DFT results

compound	functional	remark	ΔE of reaction with adsorbates at infinite separation [eV]
RuH(PF₃)₂* dissociation into RuH(PF₃)* and PF₃* on Ru(0001)	optB88-vdW//rev-vdW-DF2	this method puts whole depositions too far uphill; a bond is so stretched that an adsorbate may be little more than its pieces; a ligand is bound by another atom than usual	-0.48
reaction MoCp(CO)2(NO)* → MoCp(CO)2* + NO* on Mo(321)	rev-vdW-DF2	this method puts whole depositions too far uphill	-0.19